First-principles data

Task: estimate the rVV10 result for Ga2Se3 (gallium(III) selenide) (No. 12).
Answer: average electron effective mass 0.11 m₀

Q: What does TM give for the RhNi2Al3(101) surface (No. 123) (13.8 Å film)?
A: The E_vac − E_F is 4.36 eV.

Task: estimate the DFT (PBEsol) result for V3RuTe6 (No. 148) (remark: not the ground state).
Answer: V/N 22.4 Å^3/atom

Q: What does DFT (PBEsol) give for substitutional cobalt in gamma-iron (12.5% Co) (remark: doubtful)?
A: The N(E) within ~0.4 eV of E_F is 1.523 states/eV per atom, the spin polarization P close to the Fermi level is 3.77 %, the net magnetic moment of the simulation cell (spin only) is 3.052 μB and the maximum local spin moment is 1.584 μB.

Task: estimate the DFT (PBEsol) result for a neutral Sc-on-Cr antisite in ScWCr4 (F-43m) (24-atom cell).
Answer: N(E) within ~0.4 eV of E_F 0.641 states/eV per atom

Q: What does DFT (PBEsol) give for neutral nickel on the aluminum site (next to 6 Al, 1 Ni, 3 Pt and 4 Ru) in Ru2PtNiAl4 (No. 166) (32-atom cell) (remark: doubtful: the average over energy may be far from the value at the Fermi level itself, and can even change the other way)?
A: The N(E) within ~0.4 eV of E_F is 0.407 states/eV per atom.

Task: estimate the r2SCAN meta-GGA result for SrIrZnSn (No. 160).
Answer: N(E) within ~0.4 eV of E_F 0.408 states/eV per atom

Task: estimate the r2SCAN-L result for a neutral Cr vacancy in Cr2Ru (Fd-3m) (24-atom cell).
Answer: N(E) within ~0.4 eV of E_F 1.000 states/eV per atom

Q: What does r2SCAN+rVV10 give for the MnFe2PdNi2(110) surface (No. 123) (7.4 Å film)?
A: The surface energy γ is 2.32 J/m².

Q: What does HSEsol+SOC give for the Ba2LaAu(110) surface (No. 99) (13.8 Å film)?
A: The N(E) within ~0.2 eV of E_F is 1.058 states/eV per atom.

Task: estimate the rev-vdW-DF2 result for Ba3HfZr2P6 (No. 12) (remark: doubtful: it includes the strain energy of another functional's geometry).
Answer: mixing energy relative to BaZrP2 and BaHfP2 in the R-3m structure 0.807 meV atom⁻¹

Q: What does OFR2 give for neutral copper on the niobium site in Nb2Co3Cu (No. 166) (24-atom cell)?
A: The N(E) within ~0.4 eV of E_F is 1.202 states/eV per atom, the spin polarization P close to the Fermi level is -12.68 %, the net magnetic moment of the simulation cell (spin only) is 13.22 μB and the maximum local spin moment is 1.041 μB.

Task: estimate the HSE06 hybrid DFT result for Pt2Cu (No. 141) (remark: doubtful).
Answer: N(E) within ~0.4 eV of E_F 0.257 states/eV per atom

Q: What does optB88-vdW give for selenium incorporated on the sulfur sublattice (next to 4 Sc) in Sc5AgS8 (No. 119) (1 in 16) (remark: doubtful: it includes the strain energy of another functional's geometry)?
A: The energy of substitution is 0.69 eV.

Q: What does r2SCAN+rVV10 give for Pt substituting for Hg in beta-HgS (F-43m) (1 in 16)?
A: The net magnetic moment of the simulation cell (spin only) is 2.074 μB and the maximum local spin moment is 0.788 μB.

Q: What does HSE06 hybrid DFT give for Sr2CuSi2O7 (P-421m) (remark: doubtful)?
A: The calculated largest gap near E_F is 3.712 eV.

Task: estimate the HSE06+D3(BJ) result for neutral selenium on the tellurium site (site 1 of 2) in InGa3TeSe3 (No. 1) (32-atom cell, from the pure elements) (remark: doubtful: it includes the strain energy of another functional's geometry).
Answer: formation energy E_f -0.46 eV

Task: estimate the HSE06 hybrid DFT result for Li2NbVSe4 (P-6m2).
Answer: calculated smallest direct gap 0.638 eV

Task: estimate the rev-vdW-DF2 result for BaAgSbSe3 (P21/m) (remark: doubtful: it includes the strain energy of another functional's geometry).
Answer: E_f -0.81 eV per atom

Task: estimate the DFT-LDA result for Ge substituting for P in LiZnPO4 (I-4) (1 in 5).
Answer: net magnetic moment of the simulation cell (spin only) 1 μB and maximum local spin moment 0.179 μB

Task: estimate the r2SCAN meta-GGA result for a neutral Ta vacancy in LaTa2N4 (Cmcm) (42-atom cell).
Answer: N(E) within ~0.4 eV of E_F 0.043 states/eV per atom

Q: What does HSE12 give for the KFeAgF6(100) surface (No. 5) (8.8 Å film)?
A: The E_vac − E_CBM is 6.37 eV.

Task: estimate the r2SCAN meta-GGA result for a neutral S-on-Se antisite (site 2 of 3) in Ge6SSe3Te2 (P3m1) (36-atom cell, from the pure elements).
Answer: formation energy E_f 0.04 eV

Task: estimate the r2SCAN+SOC result for Sc4SbTe3 (No. 139).
Answer: N(E) within ~0.2 eV of E_F 0.635 states/eV per atom

Task: estimate the r2SCAN meta-GGA result for Cd8S5SeTe2 (Pmm2).
Answer: average electron effective mass 0.12 m₀

Task: estimate the r2SCAN meta-GGA result for a neutral H interstitial in KInW2O8 (P-3m1) (36-atom cell) (remark: doubtful: the cell isn't fully relaxed).
Answer: net magnetic moment of the simulation cell (spin only) 1 μB and maximum local spin moment 0.364 μB

Q: What does DFT (PBEsol) give for Sr2Mn4Si3Ge (No. 38)?
A: The V/N is 17.2 Å^3/atom.

Task: estimate the HSE06 hybrid DFT result for the YScPt2(110) surface (No. 225) (9.5 Å film).
Answer: E_vac − E_F 3.26 eV

Task: estimate the PET-OMAD-S (machine-learned potential) result for Pb8Sn2Se6TeS3 (No. 6).
Answer: E_f -0.49 eV per atom

Q: What does PET-OMat-S (machine-learned potential) give for the (11-20) surface of Co3NiAl3 (R3m) (5.3 Å film)?
A: The surface energy γ is 1.67 J/m².

Task: estimate the HSE06 hybrid DFT result for the (001) surface of PdIn (P213) (5.2 Å film).
Answer: E_vac − E_F 4.41 eV

Task: estimate the r2SCAN+rVV10 result for phosphorus incorporated on the sulfur sublattice in Ag2MnGeS4 (No. 82) (1 in 16).
Answer: calculated largest gap near E_F 0.863 eV and calculated energy gap between occupied and unoccupied states 0.099 eV